Computed values

Compound	Theory	Remark	Result
interstitial Re inside the layer in free-standing monolayer 2H-WSe2	r2SCAN+rVV10	the same atoms are lower as another defect; not checked against measurements	formation energy in the 0 charge state from hcp Re 6.00 eV
Si replacing one Ge atom in isolated 1L puckered GeSe	HSE06	not checked against measurements	formation energy when neutral (from diamond-structure Si and diamond-structure Ge) 0.49 eV
Ti on Mo's site in free-standing monolayer MoSSe (Janus 2H)	rev-vdW-DF2	not checked against measurements	E_form (neutral, hcp Ti and bcc Mo references) -0.21 eV
H_ad–Mn_Mo complex, free-standing 2H-phase MoSe2 single layer	r2SCAN+rVV10	the same atoms are lower as another defect; not checked against measurements	formation energy when neutral (from α-Mn, H2 gas and bcc Mo) 2.14 eV
C_S in free-standing monolayer 2H-MoS2 under 2% biaxial compressive strain	rev-vdW-DF2	a lower bound, as the guest's own compounds aren't counted; not checked against measurements	neutral formation energy, Mo-rich, with C from graphite 2.41 eV; neutral formation energy, S-rich, with C from graphite 3.73 eV
OH on Se's site in free-standing monolayer SnSe (puckered)	r2SCAN+rVV10	not checked against measurements	formation energy when neutral (from O2 gas, H2 gas and solid Se) -0.84 eV
single K adatom on a freestanding 1T-HfSe2 monolayer	HSE06	depends on the cell's size; not checked against measurements	formation energy for charge state q = 0, with μ_K from body-centered cubic K -1.52 eV
an adatom of Al on free-standing monolayer arsenene (buckled honeycomb)	r2SCAN+rVV10	depends on the cell's size; not checked against measurements	formation energy for charge state q = 0, with μ_Al from face-centered cubic Al 2.05 eV